Calculated properties

Formula, System, Theory, max. harmonic vib. freq. [cm-1]
aqueous [La(C2H7O7P2)(H2O)7]²⁺, "capped square antiprismatic, singlet, ligand bound by 2 phosphoryl O, protonated at alcohol O and phosphoryl O ×3; ligand, in any protonation state: 1-hydroxyethane-1,1-diphosphonate", B3LYP-D4/C-PCM with no outer waters, 3841
aqueous [Cr(NH2OH)2(H2O)4]³⁺, "octahedral, quartet, ligand bound by 2 O on N, protonated at amine N ×2; ligand, in any protonation state: hydroxylamine", B3LYP-D4/C-PCM with no outer waters, 3795